[PBEsol on HSE06 geometries] zinc-blende GaAs (F-43m), interstitial Ti, charge +1, spin 3/2, about Td symmetry, nucleus: As with 4 Ga at 2.46 to 2.53 Å and 1 Ti at 2.85 Å, 2.85 Å from the atom with the most spin, mean of 6 alike (remark: the isotropic part lacks core polarization; in a test radical the isotropic part was over 25% off the all-electron value): ⁷⁵As isotropic hyperfine coupling constant a_iso = -2.74 MHz, ⁷⁵As anisotropic HFCC (A∥ − A_iso)/2 = 8.54 MHz